Computed values

When As substituting for Si in Ca2Pd3Si (R-3m) (1 in 4) is calculated with r2SCAN+rVV10, the substitution energy E_sub is -0.2 eV.
We ran BEEF-vdW on Sn replacing Ga (Sn(Ga)) (site 2 of 3) in Sr₂Ga₃Al (P6̄m2, #187) (1 out of 12) (remark: doubtful: it includes the strain energy of another functional's geometry) and found that its substitution energy E_sub is -0.2 eV.
We ran HSE on Ge replacing Tl (Ge(Tl)) in TlGaF₆ (R3̄, #148) (1 out of 4) (remark: doubtful: it includes the strain energy of another functional's geometry) and found that its substitution energy E_sub is -1.4 eV.
When Cd substituting for Sb in Pt5SnSb (P4/mmm) (1 in 4) is calculated with TPSS (remark: doubtful: it includes the strain energy of another functional's geometry), the substitution energy E_sub is 0.5 eV.